- Bi4Ta2O11 in P-1: MPB, on r²SCAN with the gap of HSE06 min. wavelength for anomalous dispersion (negative β2) in a waveguide 627 nm
- CrMnSi2 in P2_1, gap: HSE06: r²SCAN, with independent particles layer thickness d (OD = 3, λ = 193 nm) 42 nm, thin-film refractive index (n) at λ = 193 nm 2.91, thin-film extinction coefficient (k) at λ = 193 nm 2.39
- stannite Cu2HgSnSe4 in I-42m: r²SCAN shear modulus μ 22 GPa, Young's modulus 58 GPa
- YVFe11 in Imm2, (112) surface: r²SCAN γ_surf 2.28 J/m2
- BaAs2 in Pc, (001) surface: r²SCAN+rVV10 (remark: may be polar) γ_surf 0.65 J/m2
- SrGa12O19 (strontium hexagallate) in P6_3/mmc, (10-10) slab: r²SCAN+rVV10 γ_surf 1.97 J/m2
- Sc3Zr2N4 in C2/m: phonons alone in r²SCAN, at 300 K conduction-electron mean free path at 300 K calculated with r2SCAN plus any correction for spin-orbit interaction 6.6 nm, phonon contribution to the electrical resistivity at 300 K 39.92 micro-ohm cm
- AgMgGaTe3 in Cm: HISS band gap calculated with HISS 1.31 eV, theoretical Eg^dir − Eg (HISS) 0.02 eV
- Y5CuTe4 in I4/m: r²SCAN theoretical electronic band gap 0.00 eV
- ZrPdSb in Pnma, (101) surface: r²SCAN WF 3.78 eV
- ordered Mg0.2Zn0.8S in Cmc2_1: r²SCAN mass density 3.67 g/cm3, ΔE vs. competing phases 13 meV per atom, cohesive energy Ec 3.35 eV atom⁻¹
- Hf2TaMn3 in P6_3/mmc: r²SCAN+DMFT at 600 K with a fixed double counting (remark: with mostly assumed scattering) paramagnetic DMFT electronic thermal conductivity at 600 K 15.3 W/m-K